{"formula": "ordered PtGe0.5Si0.5", "sg": "Pmma", "xc": "PBEsol", "E_f [eV per atom]": -0.53}
{"formula": "BaCaGe2Zn2", "sg": "P-3m1", "xc": "r²SCAN", "a-axis lattice constant [angstrom]": 4.347, "lattice parameter c [angstrom]": 8.955}
{"formula": "BaLiPdZn", "sg": "R3m", "xc": "PBEsol", "mean atomic volume [Å^3/atom]": 23.5}
{"formula": "CdRh23Ta8", "sg": "P4/mmm", "xc": "r²SCAN", "electronic density of states near the Fermi level (within about 0.4 eV) [states/eV per atom]": 0.572}
{"formula": "B3CV3", "sg": "Cmcm", "xc": "r2SCAN+D3(BJ)", "mean atomic volume [Å^3/atom]": 8.4}
{"formula": "Ag5Al7", "sg": "Pm", "xc": "HSE06", "electronic density of states near the Fermi level (within about 0.4 eV) [states/eV per atom]": 0.217}
{"formula": "CuZnCdInS4", "sg": "I-4", "xc": "PBEsol", "E_f [eV per atom]": -0.62}
{"formula": "CrMnSiV", "sg": "F-43m", "case": "Va(V) (q = 0), 32-atom cell", "xc": "PBEsol", "avg. 1NN radial relaxation around the defect (+ outward, − inward) [angstrom]": -0.056, "maximum host-atom displacement [angstrom]": 0.087}
{"formula": "GeTe (germanium monotelluride)", "sg": "P2_12_12_1", "case": "2D form, 2 layers", "xc": "rev-vdW-DF2", "cleavage energy [J/m2]": 0.35}
{"formula": "As4HgMgSn2", "sg": "I-4", "case": "Pb(Sn) (site 1 of 2), 1 in 8", "xc": "MN15", "calculated largest Eg near the Fermi energy [eV]": 1.164, "calculated occupied-unoccupied gap [eV]": 1.164}
{"formula": "Al4Co2CuPt", "sg": "I4/mmm", "xc": "HSE06", "electronic density of states near the Fermi level (within about 0.4 eV) [states/eV per atom]": 0.168, "spin polarisation of the electronic states near the Fermi level [%]": 9.40, "max. atomic spin moment ms [Bohr magnetons]": 1.566}
{"formula": "Zr2MoRh", "sg": "P4/mmm", "case": "Nb substituting for Mo, 1 in 8", "xc": "HSE06", "remark": "doubtful: it includes the strain energy of another functional's geometry", "substitution energy [eV]": 0.21}
{"formula": "Br6CdMn2", "sg": "C2/m", "case": "2D form, 1 layer", "xc": "HSE06", "net spin moment [μB/atom]": 1.11}
{"formula": "Hf3TiCrN4", "sg": "Cm", "xc": "r²SCAN", "calculated energy band gap [eV]": 0.00}
{"formula": "Pd2Sc2Sn", "sg": "P4/mbm", "xc": "HSE06", "remark": "doubtful: it includes the strain energy of another functional's geometry", "E_f [eV per atom]": -1.04}
{"formula": "AsPS4Sc8", "sg": "Amm2", "xc": "BEEF-vdW", "electronic density of states near the Fermi level (within about 0.4 eV) [states/eV per atom]": 0.617}
{"formula": "AgMgSrZn", "sg": "R3m", "xc": "PET-MAD-S 1.6 (machine-learned potential)", "shear modulus (VRH average) [GPa]": 17.45, "VRH Young's modulus [GPa]": 45.09, "elastic modulus C11 [GPa]": 73.54, "elastic modulus C12 [GPa]": 34.16, "elastic modulus C13 [GPa]": 16.36, "elastic modulus C33 [GPa]": 53.81}
{"formula": "TiS3 (titanium trisulfide)", "sg": "P2_1/m", "case": "Cr(S) (site 3 of 3), 1 in 24", "xc": "HSE06", "calculated largest Eg near the Fermi energy [eV]": 0.859, "calculated occupied-unoccupied gap [eV]": 0.859, "total magnetization of the cell [Bohr magnetons]": 4, "max. atomic spin moment ms [Bohr magnetons]": 3.236, "measured": "undoped TiS3 (P21/m): band gap 1.3 eV"}
{"formula": "AlSe (aluminum monoselenide)", "sg": "P6_3mc", "case": "2D form, 2 layers", "xc": "r2SCAN+D3(BJ)", "mean nearest-neighbour distance [angstrom]": 2.442, "thickness between the outermost atoms [angstrom]": 13.10, "average layer spacing d_avg [angstrom]": 8.239}
{"formula": "cubic KTO", "xc": "HSE06", "a-axis lattice constant [angstrom]": 3.988, "measured": "a = 3.99 Å (perovskite, cubic perovskite cell)"}
{"formula": "GaSb", "sg": "P42/mnm", "case": "neutral Ga-on-Sb antisite, 32-atom cell, Ga-rich", "xc": "BEEF-vdW", "remark": "doubtful", "formation energy E_f [eV]": 0.74}
{"formula": "CoIr2Zn", "sg": "R3m", "xc": "MACE-MPA-0 (machine-learned potential)", "shear modulus (VRH average) [GPa]": 105.0, "VRH Young's modulus [GPa]": 276.4, "elastic modulus C11 [GPa]": 437.0, "elastic modulus C12 [GPa]": 185.4, "elastic modulus C13 [GPa]": 157.9, "elastic modulus C33 [GPa]": 386.4}
{"formula": "GeSiZr3", "sg": "C2/m", "case": "Va(Zr) (q = 0) (next to 2 Ge and 4 Si), 30-atom cell", "xc": "PBEsol", "electronic density of states near the Fermi level (within about 0.4 eV) [states/eV per atom]": 0.713}
{"formula": "Hf2Sn", "sg": "I4/mcm", "case": "As substituting for Sn, 1 in 8", "xc": "revTPSS", "remark": "doubtful: it includes the strain energy of another functional's geometry", "substitution energy [eV]": -1.33}
{"formula": "γ-titanium aluminide", "case": "Ag(Ti), 1 in 16", "xc": "WC", "electronic density of states near the Fermi level (within about 0.4 eV) [states/eV per atom]": 0.881}
{"formula": "Ge2Si3", "sg": "C2/c", "case": "(001) surface, 6.2 Å film, hydrogen-capped", "xc": "HSE06", "IP [eV]": 5.53}
{"formula": "Au2BaCa2", "sg": "I4/mmm", "xc": "PBEsol", "elastic modulus C33 [GPa]": 64.86, "elastic modulus C44 [GPa]": 5.49, "Poisson's ratio (Voigt–Reuss–Hill average)": 0.380, "longitudinal sound speed in the polycrystalline material [km s⁻¹]": 2.755, "polycrystalline transverse sound velocity [km s⁻¹]": 1.213, "Debye temperature from elastic constants [K]": 131.3}
{"formula": "NbMoS2Se2", "sg": "Imm2", "case": "neutral Se vacancy (next to 3 Mo), 24-atom cell", "xc": "HSEsol", "electronic density of states near the Fermi level (within about 0.4 eV) [states/eV per atom]": 0.305}
{"formula": "InNi4Y", "sg": "F-43m", "case": "Va(Ni) (q = 0), 24-atom cell, from the pure elements", "xc": "r2SCAN+rVV10", "formation energy E_f [eV]": 1.55}
{"formula": "ZnS2C2O6F6", "sg": "R-3", "case": "sheet, 1 layer", "xc": "rVV10", "cleavage energy [J/m2]": 0.17}
{"formula": "ordered Ga0.25Al0.75Sb", "sg": "P3m1", "case": "Cd(Ga), 1 in 4", "xc": "PET-OMAD-S (machine-learned potential)", "substitution energy [eV]": 0.63}
{"formula": "GaInLaY", "sg": "F-43m", "case": "(110) face, 7.9 Å film", "xc": "PBEsol", "electronic density of states near the Fermi level (within about 0.2 eV) [states/eV per atom]": 1.226}